Computed values

compound; case; theory; remark; result
amorphous Ga-Zn oxide (Ga:Zn = 2:1); O atom (neighbours Ga at 1.87 Å (which has 4 O), Ga at 1.89 Å (4 O), Zn at 1.99 Å (4 O)), defect-free, quenched sample 8, 1 eV broadening, energy scale calibrated to ZnO's measured peak; r²SCAN with half a core hole; "not checked against measurements; a learned potential made the glass"; "peak cross-section of the O K-edge absorption (1st of 4 peaks) 1.17 Mb; peak cross-section of the O K-edge absorption (2nd of 4 peaks) 1.14 Mb; peak cross-section of the O K-edge absorption (3rd of 4 peaks) 1.00 Mb; peak cross-section of the O K-edge absorption (4th of 4 peaks) 0.76 Mb"
amorphous InGaZnO4 of low density (5.24 g/cm³); "O atom (neighbours Ga at 1.83 Å (which has 4 O), Zn at 1.88 Å (3 O), Zn at 1.90 Å (3 O); 3.28 Å from the defect) at an O vacancy (charge 0; the missing O was bonded to 1 In and 2 Zn; nearest metals In at 1.7 Å, Zn at 1.7 Å, Zn at 2.9 Å, Ga at 3.1 Å and Ga at 3.3 Å), 1 eV broadening, energy scale calibrated to ZnO's measured peak"; r²SCAN with half a core hole; "not checked against measurements; a learned potential made the glass"; "peak cross-section of the O K-edge absorption (1st of 3 peaks) 1.17 Mb; peak cross-section of the O K-edge absorption (2nd of 3 peaks) 1.24 Mb; peak cross-section of the O K-edge absorption (3rd of 3 peaks) 0.81 Mb"